DFT results

With DFT-HSE06, we obtain for the N-Sn pair (N_O–Sn_Ga) in beta-gallium sesquioxide in C2/m (charge +1, spin 1/2, on the Ga site with 6 O at a mean 2.00 Å and the O site with 3 Ga at a mean 1.87 Å, about Cs symmetry, nucleus: O with 3 Ga at 1.85 to 1.98 Å, 2.66 Å from the atom with the most spin) a smallest-magnitude principal value of the ¹⁷O hyperfine tensor of -12.8 MHz, an intermediate-magnitude principal value of the ¹⁷O hyperfine tensor of -12.9 MHz, a ¹⁷O A-tensor eigenvalue of largest magnitude of -44.2 MHz and a core-polarization contribution to the ¹⁷O isotropic hyperfine coupling constant of 8.57 MHz.

With DFT-HSE06, we obtain for O-site Te in monoclinic zirconium(IV) oxide in P2₁/c (charge +1, spin 1/2, on the O site with 3 Zr at a mean 2.09 Å, about C1 symmetry, nucleus: O with 3 Zr at 2.05 to 2.18 Å, 3.24 Å from the atom with the most spin) (remark: this charge is never the stable one) a smallest-magnitude principal value of the ¹⁷O hyperfine tensor of -2.98 MHz, an intermediate-magnitude principal value of the ¹⁷O hyperfine tensor of -3.22 MHz, a ¹⁷O A-tensor eigenvalue of largest magnitude of -11.0 MHz and a core-polarization contribution to the ¹⁷O isotropic hyperfine coupling constant of 1.92 MHz.

Calculations on La-site Sc in hexagonal lanthanum sesquioxide in P-3m1 (charge +1, spin 1/2, about Cs symmetry, nucleus: O with 4 La at 2.38 to 2.46 Å, 3.0 Å from the atom with the most spin, mean of 2 alike) with DFT-HSE06 yield a smallest-magnitude principal value of the ¹⁷O hyperfine tensor of 1.34 MHz, an intermediate-magnitude principal value of the ¹⁷O hyperfine tensor of 1.40 MHz, a ¹⁷O A-tensor eigenvalue of largest magnitude of -9.70 MHz and a core-polarization contribution to the ¹⁷O isotropic hyperfine coupling constant of 2.98 MHz.

With DFT-HSE06, we obtain for Hf-site Tc in monoclinic hafnium(IV) oxide (charge -2, spin 1/2, about C1 symmetry, nucleus: O with 2 Hf at 1.98 to 2.08 Å and 1 Tc at 2.08 Å, 2.08 Å from the atom with the most spin) a smallest-magnitude principal value of the ¹⁷O hyperfine tensor of -3.19 MHz, an intermediate-magnitude principal value of the ¹⁷O hyperfine tensor of 4.27 MHz, a ¹⁷O A-tensor eigenvalue of largest magnitude of 6.17 MHz and a core-polarization contribution to the ¹⁷O isotropic hyperfine coupling constant of 1.03 MHz.

With DFT-HSE06, we obtain for the Zn-Zr pair (Zn_Al–Zr_Al) in α-aluminum(III) oxide (charge -1, spin 1/2, about C1 symmetry, nucleus: O with 3 Al at 1.82 to 1.94 Å and 1 Zr at 2.09 Å, 2.09 Å from the atom with the most spin) a smallest-magnitude principal value of the ¹⁷O hyperfine tensor of 6.48 MHz, an intermediate-magnitude principal value of the ¹⁷O hyperfine tensor of 6.84 MHz, a ¹⁷O A-tensor eigenvalue of largest magnitude of -8.59 MHz and a core-polarization contribution to the ¹⁷O isotropic hyperfine coupling constant of 2.57 MHz.

With DFT-HSE06, we obtain for Co on Hf's site in HfSiO4 in I41/amd (charge -3, spin 1, about C2v symmetry, nucleus: O with 1 Si at 1.63 Å and 2 Hf at 2.05 to 2.38 Å, 4.57 Å from the atom with the most spin, mean of 2 alike) a smallest-magnitude principal value of the ¹⁷O hyperfine tensor of -1.13 MHz, an intermediate-magnitude principal value of the ¹⁷O hyperfine tensor of -1.16 MHz, a ¹⁷O A-tensor eigenvalue of largest magnitude of -1.73 MHz and a core-polarization contribution to the ¹⁷O isotropic hyperfine coupling constant of 0.04 MHz.

Calculations on Ge-site Ag in rutile germanium(IV) oxide (charge 0, spin 1/2, about D2h symmetry, nucleus: O with 3 Ge at 1.86 to 1.89 Å, 4.38 Å from the atom with the most spin, mean of 2 alike) with DFT-HSE06 yield a smallest-magnitude principal value of the ¹⁷O hyperfine tensor of -9.32 MHz, an intermediate-magnitude principal value of the ¹⁷O hyperfine tensor of -9.35 MHz, a ¹⁷O A-tensor eigenvalue of largest magnitude of -21.5 MHz and a core-polarization contribution to the ¹⁷O isotropic hyperfine coupling constant of 3.02 MHz.

Calculations on the S-vacancy pair (S_O–v_O) in B4 zinc monoxide (charge +1, spin 1/2, about Cs symmetry, nucleus: O with 4 Zn at 1.93 to 2.00 Å, 1.93 Å from the atom with the most spin, mean of 2 alike) with DFT-HSE06 (remark: this charge is never the stable one) yield a smallest-magnitude principal value of the ¹⁷O hyperfine tensor of -8.66 MHz, an intermediate-magnitude principal value of the ¹⁷O hyperfine tensor of -8.75 MHz, a ¹⁷O A-tensor eigenvalue of largest magnitude of -21.6 MHz and a core-polarization contribution to the ¹⁷O isotropic hyperfine coupling constant of 3.32 MHz.